Task: estimate the TASK result for an O vacancy near the interface of HfO2/SiO2 on Si(001) (model 2) (in amorphous HfO₂, 1.1 Å away from interface 3, which is the second interface between SiO₂ and HfO₂, with 2 bonds to Hf and 1 to Si) (remark: one site in one model; includes a wider rearrangement of the stack; not converged with the cell's size; a lower structure may be missing; the same calculation in HSE06 missed its lab check).
Answer: thermodynamic charge-state transition energy (+2/0) from the top of the silicon valence band 0.58 eV

Task: estimate the HISS result for a missing nitrogen atom with 2 added hydrogen atoms near the Si(001)/Si₃N₄ interface (3.7 Å into the a-Si₃N₄ from interface 1) (remark: one site in one model; one charge is only metastable; the passivant doesn't stay bonded at the defect; the defect moves or rebonds away from this site; the same calculation in HSE06 missed its lab check).
Answer: thermodynamic charge-state transition energy (+3/+1) from the top of the silicon valence band -0.32 eV

Q: What does TASK give for N vacancy close to the Si(001)/Si₂N₂O interface (interface 1, depth 1.4 Å into a-Si₂N₂O, 3 silicon neighbors) (remark: one site in one model; one charge is only metastable; the same calculation in HSE06 missed its lab check)?
A: The thermodynamic charge-state transition energy (+1/0) from the top of the silicon valence band is 1.51 eV.

Q: What does HISS give for an O vacancy near the interface of ZrO2/SiO2 on Si(001) (2.8 Å into the amorphous ZrO2 from interface 3, the second interface of SiO2 with ZrO2, at a site bonded to 4 Zr) (remark: one site in one model; a metastable level in HSE06; the same calculation in HSE06 missed its lab check)?
A: The thermodynamic charge-state transition energy (+1/0) from the top of the silicon valence band is 0.54 eV.

Q: What does TASK give for an O vacancy with added H near the interface of SiO2 on Si(001) (model 3) (0.3 Å into the Si from interface 1) (remark: one site in one model; the same calculation in HSE06 missed its lab check)?
A: The thermodynamic charge-state transition energy (+1/-1) from the top of the silicon valence band is 0.56 eV.

Task: estimate the HISS result for a near-interfacial V_Si center in a HfO₂-on-Si(001) stack (3.1 Å deep in Si, interface 1, top HfO₂/Si(001) interface) (remark: one site in one model; includes a wider rearrangement of the stack; the carrier is trapped on other atoms nearby; its rebonding leaves an atom further out short of a bond; the same calculation in HSE06 missed its lab check).
Answer: thermodynamic charge-state transition energy (+2/+1) from the top of the silicon valence band 0.92 eV

Task: estimate the TASK result for Si on Hf's site near the interface of Hf0.5Zr0.5O2/SiO2 on Si(001) (0.9 Å into the amorphous Hf0.5Zr0.5O2 from interface 2, the first interface of SiO2 with Hf0.5Zr0.5O2, at a site bonded to 6 O) (remark: one site in one model; one charge is only metastable; the glass itself may hold the carrier; not converged with the cell's size; the same calculation in HSE06 missed its lab check).
Answer: thermodynamic charge-state transition energy (0/-1) from the top of the silicon valence band 1.48 eV

Task: estimate the TASK result for a Si dangling bond (backed by three Si, a model of the Pb1 centre) with Al in place of the Si near the interface of Si(001)/Si₄O₅N₂ interface (1.1 angstroms inside the silicon from interface 2) (remark: one site in one model; a metastable level in HSE06; the same calculation in HSE06 missed its lab check).
Answer: thermodynamic charge-state transition energy (+2/+1) from the top of the silicon valence band 0.60 eV